Task: estimate the r2SCAN+rVV10 result for a substrate-free HfO2 film 2 cation layers thick, cut parallel to the (101) plane of the tetragonal P42/nmc crystal (H2O adsorbed on both surfaces at 4 per 45 Å² each, indexed to lattice parameters 3.6, 3.6 and 5.2 Å) (remark: not checked against measurements; it may have no barrier to the lower form; only metastable).
Answer: vertical distance from cation layer 1 to cation layer 2, counted from the surface and averaged over the upper and lower faces 3.047 Å

Q: What does r2SCAN+rVV10 give for a free-standing (-111) slab of monoclinic (P21/c) Hf0.5Zr0.5O2 with 5 cation layers (Hf/Zr in alternate layers, double-sided adsorption, 4 H2O per side, cell area 44 Å²) (remark: not checked against measurements; some molecules are loosely bound and turn easily; sensitive to the arrangement of H)?
A: The interplanar spacing of cation planes 1 and 2, indexed from the surface with the higher vacuum energy level is 3.140 Å, the interplanar spacing of cation planes 2 and 3, indexed from the surface with the higher vacuum energy level is 3.149 Å, the interplanar spacing of cation planes 3 and 4, indexed from the surface with the higher vacuum energy level is 3.149 Å and the interplanar spacing of cation planes 4 and 5, indexed from the surface with the higher vacuum energy level is 3.141 Å.

Q: What does r2SCAN+rVV10 give for a freestanding (101)-oriented ZrO2 thin film 8 cation layers thick, cut from the ferroelectric orthorhombic Pca2_1 phase (polar c axis, coverage of 3 HCl per 37 Å² on each face) (remark: not checked against measurements; it may have no barrier to the lower form; only metastable)?
A: The interplanar spacing of cation planes 1 and 2, indexed from the surface the polarization points toward is 1.895 Å, the interplanar spacing of cation planes 2 and 3, indexed from the surface the polarization points toward is 2.118 Å, the interplanar spacing of cation planes 3 and 4, indexed from the surface the polarization points toward is 1.695 Å, the interplanar spacing of cation planes 4 and 5, indexed from the surface the polarization points toward is 1.884 Å, the interplanar spacing of cation planes 5 and 6, indexed from the surface the polarization points toward is 1.843 Å and the interplanar spacing of cation planes 6 and 7, indexed from the surface the polarization points toward is 1.853 Å.